Simulation summary

formula	symmetry	system	theory	remark	result
Ti2ZrCoRh2	I4mm	-	DFT (PBEsol)	-	net magnetic moment μ 0.02 Bohr magnetons per atom
YLuNb2O8	P2	neutral O vacancy (site 4 of 4), 24-atom cell, from the pure elements	hybrid DFT (HSE06)	doubtful: it includes the strain energy of another functional's geometry	defect formation energy 6.38 eV
MnIr2Al4	R-3m	-	DFT (PBEsol)	-	calculated band gap 0.00 eV
UCu$_{2}$As$_{2}$	P$\bar{3}$m1, #164	point defect $\mathrm{Sn_{As}}$, 1 in 18	rVV10	-	near-Fermi-level density of states (DOS, window half-width ≈ 0.4 eV) 0.812 states/eV per atom; spin polarisation of the electronic states near the Fermi level 76.38 %; net magnetic moment of the simulation cell (spin only) 17.22 μ_B; maximum site-projected spin moment 1.824 μ_B
ordered Cs$_{0.5}$Rb$_{1.5}$CuAs	Pm, #6	neutral point defect $\mathrm{V_{Rb}}$ (next to 4 As, 2 Cs, 4 Cu and 5 Rb), 32-atom cell, from the pure elements	PET-OMat-S (machine-learned potential)	-	defect formation energy 0.51 eV
NaAg2Cl3	I4/mmm	I substituting for Cl (next to 5 Ag and 1 Na), 1 in 15	vdW-DF-cx	doubtful: it includes the strain energy of another functional's geometry	substitutional energy 0.39 eV
In6GaNAs6	Cm	neutral In vacancy (site 5 of 6), 42-atom cell, from the pure elements	DFT (r2SCAN)	-	defect formation energy 3.46 eV
InCu3O2	Cmce	(110) surface, 4.6 Å film	DFT (PBEsol)	-	E$_{surf}$ 0.42 J/m²
KInP	C2/m	Ba substituting for K, 1 in 12	hybrid DFT (HSE06)	-	calculated largest E$_{g}$ near the Fermi energy 0.895 eV; calculated energy of the lowest unoccupied state relative to the highest occupied state 0.000 eV
La3Pt2NiZnSn2	Amm2	-	MACE-MPA-0 (machine-learned potential)	without LO-TO splitting	highest-frequency Γ mode without LO–TO splitting 170 1/cm
Ti$_{2}$IrAl$_{3}$	P6$_{3}$/mmc, #194	neutral point defect $\mathrm{V_{Ti}}$, 36-atom cell, from the pure elements	hybrid DFT (HSE06)	doubtful: it includes the strain energy of another functional's geometry	defect formation energy 3.18 eV
Co$_{4}$Pt$_{3}$Ni(010)	Immm, #71	5.6 Å film	DFT (r2SCAN)	-	workfunction 4.93 eV
Ba2La2SbAs	Cmcm	-	r2SCAN+SOC	-	enthalpy of formation -1.09 eV atom⁻¹
BaZrO$_{3}$ (barium zirconate)	I4/mcm, #140	point defect $\mathrm{Ta_{Zr}}$, 1 in 8	DFT (PBEsol)	doubtful	net magnetic moment of the simulation cell (spin only) 0.123 μ_B; maximum site-projected spin moment 0.016 μ_B
ordered Ta$_{0.5}$Nb$_{0.5}$Mo$_{3}$	P4/mmm, #123	neutral point defect $\mathrm{Nb_{Ta}}$, 32-atom cell, from the pure elements	PET-MAD-S 1.6 (machine-learned potential)	-	defect formation energy 0.23 eV
TiNb4	C2/m	(100) surface, 6.7 Å film	WC	-	workfunction 3.79 eV